First-principles data

a-InGaZnO (In:Ga:Zn = 3:1:2), O atom (bonded to 2 In and 1 Ga; 2.71 Å from the defect) at an O vacancy holding two H (charge 0; as two H on metals; the missing O was bonded to 2 In and 1 Ga; nearest metals In at 1.8 Å, Ga at 2.1 Å, In at 2.4 Å, Ga at 3.1 Å and Zn at 3.4 Å) by r²SCAN (remark: such values missed their lab check; a learned potential made the glass; includes a lasting rearrangement of the glass) -> NQCC C_Q for ¹⁷O 5.50 MHz, EFG asymmetry parameter η 0.25
HfCp2Cl2 adsorbed on bare monoclinic WO3(001), coverage 0.92 per nm², intact by r2SCAN+rVV10 (remark: at best metastable, as a reacted form is lower in r2SCAN+rVV10) -> shortest bond length between an Cl atom of the adsorbate and an W atom of the surface 2.81 angstrom, maximum adsorption-induced Hf–Cl bond length change 0.086 angstrom, maximum adsorption-induced Hf–C bond length change -0.037 angstrom, largest change in C-C bond length on adsorption 0.012 angstrom
a-InGaZnO (In:Ga:Zn = 3:1:1), O atom (bonded to 3 In and 1 Ga at 2.01 to 2.27 Å), quenched, defect-free, sample ID 3 by LAK on r2SCAN geometries (remark: such values missed their lab check; a learned potential made the glass) -> NQCC C_Q for ¹⁷O 2.72 MHz
CH3F on Ir(111) by detailed balance with unit sticking on r2SCAN+rVV10//rev-vdW-DF2 (remark: the same calculation in rev-vdW-DF2 missed its lab check on binding energies) -> log10 of the thermal desorption rate constant k_des in s⁻¹ at 200 °C 11.0, log10 of the thermal desorption rate constant k_des in s⁻¹ at 300 °C 11.5, log10 of the thermal desorption rate constant k_des in s⁻¹ at 400 °C 11.8
uncovered Ru(0001) compared with a SiOCH surrogate, methylated amorphous SiO2 carrying 2.8 Si-bound CH3 and 1.4 OH per nm², initial uptake of tricarbonyl(trimethylenemethane)ruthenium after the inhibitor 2,2,6,6-tetramethyl-3,5-heptanedione (enol) (100 Pa; a layer with a one-molecule gap in each cell wherever it stays), P_prec = 10 Pa by transition-state theory on rev-vdW-DF2//r2SCAN+rVV10 (no better than guessing on published processes) (remark: this method missed its lab check on sticking probabilities; first steps on ideal surfaces, not a film's selectivity; one patch of a glass that a learned potential made; the slab may have a lower form; this approach missed its lab check on selectivity; uptake on Ru(0001) is rough; uptake on SiOCH may be too low) -> lg of the substrate-to-substrate uptake rate ratio, Ru(0001) divided by SiOCH, T = 150 °C 11.3
formation of [Co(OH)4]²⁻(aq) and H⁺(aq) from [Co(OH)3(H2O)]⁻(aq) by PBE0-D3(BJ)/SMD//B3LYP-D4 with no outer waters and a literature proton hydration energy (remark: the same calculation in ωB97M-V/SMD missed its lab check; the method's mean absolute error on like measurements is 4.1 log units) -> pK_a at 25 °C 18.5
interstitial O in amorphous In-Ga-Zn oxide (In:Ga:Zn = 2:3:1), at a site where it rests at charge 0 as a peroxide ion, with O bonded to Ga at 1.89 Å, In at 2.37 Å, and O bonded to Ga at 1.94 Å, In at 2.20 Å by DD-PBE0 (remark: a learned potential made the glass; not checked against measurements, and a related check on crystals missed; a single hole may be bound too weakly; one site in one model) -> (-/0) defect level below the bottom of the conduction band 0.88 eV, (2-/-) defect level below the bottom of the conduction band 1.68 eV, (-/0) defect level above the top of the valence band 2.67 eV, (2-/-) defect level above the top of the valence band 1.86 eV
free-standing (001)-oriented anatase TiO2 film (I41/amd, 6 cation layers thick), 2×2 slab model with a 57 Å² cross section, 6 HF added to each of its two faces by LDA on r2SCAN+rVV10 geometries (remark: not checked against measurements; some molecules are loosely bound and turn easily; sensitive to the arrangement of H) -> absolute difference in E_vac between the top and bottom surfaces 0.00 eV
V adatom on pristine freestanding monolayer h-BN, initial adsorption site, periodic layer of 72 atoms per supercell by HSE06+rVV10 on r2SCAN+rVV10 geometries -> E_HOMO vs. vacuum level on the side with the atom -3.91 eV, E_LUMO − E_vac (atom side) -1.57 eV
O vacancy with added S near the amorphous Al2O3/amorphous InGaZn4O7 interface, at a depth of 0.2 Å in amorphous Al2O3 from interface 1 by r²SCAN (remark: one site in one model; shallow levels aren't counted) -> lowest-formation-energy charge state with the Fermi level at the valence band edge of amorphous InGaZn4O7 2 e, stable charge q with the Fermi energy at the amorphous InGaZn4O7 conduction-band edge 0.00 e
Co substituting for Si at the B20 CoSi(001)/O-terminated α-quartz SiO2(0001) coincidence interface, substituting on the most open Si site, one antisite atom per 1.54 nm², matched at 8:7 surface cells, rotated by 0°, SiO2 strained by 2.9% and 1.8% by r²SCAN (remark: not checked against measurements; an idealized interface, with no sites tried inside the SiO2; the partner has distorted; the host has moments that may be an artifact; the interface was relaxed in a higher electronic state) -> ΔE_seg from a substitutional site in bulk CoSi (negative = attractive) -0.66 eV
Pt(111) (clean surface), reaction SiMe2(NMe2)2 → SiMe2(NMe2)* + NMe2* (SiMe2(NMe2)2 = bis(dimethylamino)dimethylsilane), 10 Pa gas pressure, 1.07 nm² cell by transition-state theory on rev-vdW-DF2//r2SCAN+rVV10 (remark: this method missed its lab check on sticking probabilities; its electronic state is in doubt; the product can fall back, so it assumes a further step that takes 1 s; with estimated vibrations) -> log₁₀ of the net reaction rate per surface site (s⁻¹) at 150 °C, side reactions ignored 1.3, log₁₀ of the net reaction rate per surface site (s⁻¹) at 250 °C, side reactions ignored 1.3, log₁₀ of the net reaction rate per surface site (s⁻¹) at 350 °C, side reactions ignored -0.8, log₁₀ of the net reaction rate per surface site (s⁻¹) at 450 °C, side reactions ignored -3.1
MoSi2 (No. 139), C11b crystal, shear plane (011), shear direction [100], cell otherwise free to relax by r²SCAN (remark: past the first instability in r2SCAN) -> min. phonon freq. (17.5% shear strain, small-supercell q-points, excl. Γ acoustic modes, imaginary if < 0) -1.70 THz
α-cristobalite SiO2(101) with 4.9 single silanols per nm², reaction O-H* + TiF4 → O-TiF3* + HF (first ligand exchange), 1.63 nm² cell by HSE06-D3(BJ)//r2SCAN+rVV10 -> calculated electronic gap of the thin slab model with its surface states prior to the reaction step 7.75 eV, position of the slab's highest filled level on the vacuum scale prior to the reaction step -9.19 eV, vacuum-referenced LUMO level of the slab prior to the reaction -1.44 eV, calculated thin-slab band gap including surface states at the transition state 6.13 eV, calculated thin-slab Eg including surface states after reaction and desorption of any gaseous byproduct 5.88 eV, vacuum-aligned highest occupied eigenvalue of the slab in the final state without any gas-phase product -9.33 eV
Hf0.5Zr0.5O2:La (Pca2₁, 6.25% cation-site substitution, 1.56% of O sites vacant for charge balance), +2% biaxially strained (111) film, disorder represented by a single Hf15Zr15La2O63 SQS, concerted polarization flip along the tetragonal pathway by r2SCAN+rVV10 (remark: the tetragonal structure is distorted) -> average relative displacement of anions and cations on polarization reversal 0.477 angstrom, average effective charge carried by an anion during switching -1.94 e
wurtzite AlN with Mg on 6.25% of the cation sites and compensating vacancies on 2.08% of the N sites, stress-free, one quasi-random Al45Mg3N47 cell by GGA-PBEsol (remark: the same calculation in r2SCAN+rVV10 missed its lab check) -> thickness coupling coefficient kt² 9.5 %
gaseous PH2Me, name: methylphosphine by CCSD(T)//ωB97X-D3(BJ) (remark: not checked against measurements) -> adiabatic ionisation energy 8.97 eV
CF3COOH on O-precovered Mo(110) (half monolayer, threefold hollows, 2×1 periodicity), molecular adsorption, coverage 0.89 nm⁻² by r2SCAN+rVV10 (remark: at best metastable, as a reacted form is lower in r2SCAN+rVV10) -> surface deformation energy 0.16 eV, E_def(adsorbate) 0.48 eV, interaction energy between the distorted adsorbate and distorted surface -1.83 eV, nonlocal vdW term of the adsorption energy -0.38 eV
thermal ALD of Al3Sc on Al/Sc-terminated Al3Sc(111) from ScCl3, then AlI3, then H2, doses: 10 Pa for 2 s then 100 Pa for 10 s then 100 Pa for 10 s, with 5 s purges by a mean-field microkinetic model on optB88-vdW//rev-vdW-DF2 (worse than guessing on published processes) (remark: this model missed its lab check; no growth of Al3Sc; that may be false, as this functional puts deposition too far uphill; not yet steady; the outcome rests on a by-product's vapour pressure, which is very unsure) -> net Al growth per cycle at 300 °C -0.16 atoms/nm², net Sc growth per cycle at 300 °C -0.046 atoms/nm²
Σ9 (110) twist grain boundary in bcc W by r2SCAN + Landauer transport (remark: this method missed its lab check) -> areal resistance 1.92 fΩ m², average probability of electron reflection 60.6 %, areal Landauer conductance 0.3163 ×10¹⁵ S/m²
aminated monoclinic HfO2(001), with 3.8 bridging NH2 and 3.8 bridging OH per nm², etch step *Hf + *NH2 + HF(g) → *Hf-F + NH3(g) (HF turning NH2 into NH3), 1.06 nm² cell by rev-vdW-DF2//r2SCAN+rVV10 (remark: not checked against measurements; a better way to the gas may need less; no saddle was found; the barrier from the intact adsorbed state is unknown; the surface is metastable, as it has a lower form) -> effective barrier including desorption, defined as the largest rise from any state to a later state 1.07 eV
HfN (Fm-3m), randomly placed Ti atoms on Hf sites, 12.0 per 100 lattice sites, or 24% of the Hf sites by LDA on PBEsol geometries -> DOS at EF 0.34 states/(eV atom)
ZrO2(-111) (monoclinic, hydroxylated, bridging OH at 4.5 nm⁻²), C atom (in C6H17N2OZr; bonded to 3 H and C; one of 2 alike) of the adsorbed product of the step O-Zr(NEtMe)3* + H2O → O-Zr(NEtMe)2(OH)* + HNEtMe (earlier: Zr(NEtMe)4 binds at O-H and loses NEtMe as HNEtMe), surface concentration Γ = 0.75 nm⁻² by r2SCAN ΔSCF on r2SCAN+rVV10 geometries (remark: not checked against measurements; the product may have lower forms) -> core-level C 1s binding-energy shift (relative to C bonded to 3 H and C in gaseous Zr(NEtMe)4) -0.34 eV, initial-state part of the C 1s shift (relative to C bonded to 3 H and C in gaseous Zr(NEtMe)4) 0.35 eV, final-state (screening) part of the C 1s shift (relative to C bonded to 3 H and C in gaseous Zr(NEtMe)4) -0.69 eV
amorphous oxide of In and Ga in the atomic ratio 1:2, O atom (bonded to 1 In and 2 Ga; 3.36 Å from the defect) (the lower in coupling of 2 such) at an O vacancy (charge 0; the missing O was bonded to 1 In and 2 Ga; nearest metals Ga at 1.6 Å, Ga at 1.7 Å, In at 2.2 Å, In at 3.3 Å and Ga at 3.5 Å) by HSE06 on r2SCAN geometries (remark: such values missed their lab check; a learned potential made the glass) -> NQCC C_Q for ¹⁷O -5.56 MHz